We ran DFT-PBEsol on Ta2O5 (C2/m) (+4.5% shear, axes [001] and [010]) and found that its median photon energy hν for optical transitions is 7.032 eV, its strain energy Es is 2.318 meV per atom and its shear component of the stress tensor is 0.932 GPa.

When Hf2TeSe6 (P-31m) is calculated with evGW0@r2SCAN, the calculated Eg (direct) is 2.315 eV.

When Ba2Ga7Sn (P-4m2) is calculated with PET-OMat-S (machine-learned potential) (remark: without LO-TO splitting), the maximum zone-center phonon frequency (no LO-TO splitting) is 186 cm-1.

When Zn4HgSeTe4 (P1) (+1.6% biaxial strain parallel to (001)) is calculated with hybrid DFT (HSE06), the mean atomic volume is 29.4 Å3/atom.